Crystal  Symmetry  Case  Method  Remark  Result  measured
CoSeCl  Pmmn  -  r²SCAN+rVV10  the magnetic order is undecided  net magnetization 0.00 μB/atom  -
calcium disilicide  P63/mmc  -  r²SCAN+rVV10  -  E_f -0.37 eV/atom  CaSi2 (R-3m): formation enthalpy = -151.04 kJ/mol, or -0.52181 eV/atom
gamma-molybdenum monocarbide  P-6m2  -  isotropic Eliashberg theory in PBEsol  -  isotropic Eliashberg Tc 0.0 K  MoC (NaCl type, Fm-3m): superconducting temperature = 14.3 K (metastable, splat-cooled)
RbZr2P3O12  P213  -  a learned potential, quasi-harmonic to first order, on a structure that the potential relaxed and DFT didn't  -  linear thermal expansion coefficient αc at room temperature calculated with a machine learning interatomic potential 0.4 10⁻⁶/K  RbZr2P3O12 (rhombohedral, NaZr2(PO4)3 type, R-3c): linear thermal expansion coefficient = -0.36 10⁻⁶/K (293 to 1273 K, average linear coefficient)
Rb2NbOCl5  Pc  -  r2SCAN meta-GGA  -  calculated density 2.99 g/cm^3; decomposition energy ΔEd (compound minus competing phases) -2 meV per atom; cohesive energy 4.02 eV/atom  -
Ge23Si4  Fd-3m  -  r²SCAN+rVV10  without LO-TO splitting  highest phonon wavenumber at q = 0 (without LO–TO splitting) 401 cm^-1  -
CaPdCd  P-62m  -  DFT (PBEsol)  -  electrical resistivity due to phonon scattering at room temperature along the least resistive direction 9.56 μΩ-cm; ratio of the resistivity along the least conductive direction to that along the most conductive 1.33; resistivity due to phonon scattering at 77 K, calculated with Ziman's formula 2.02 μΩ-cm; temperature coefficient of the phonon-limited resistivity at room temperature 0.35 % per K; electron mean free time in the Drude model at room temperature 22.4 fs; PBEsol plasma energy 4.57 eV  -
YHPo  P-6m2  temperature: 300, bands: hse06, doping: 19  Boltzmann transport at a constant relaxation time (r²SCAN's bands fitted to HSE06's, without spin-orbit coupling)  -  thermopower at n = 10¹⁹ cm⁻³ and T = 300 K within the constant scattering time approximation -221 μV/K; conductivity mass of electrons (n = 10¹⁹ cm⁻³, T = 300 K) 0.26 m₀; Nv*K* for 10¹⁹ electrons/cm³ at room temperature 3.0; n-type PF_max (300 K, τ = 10 fs) 39.7 μW/(cm K²); n-type PF_max (best axis, 300 K, τ = 10 fs) 60.1 μW/(cm K²); n-type power factor anisotropy at room temperature (best-axis peak over worst-axis value at the same doping) 1.8  -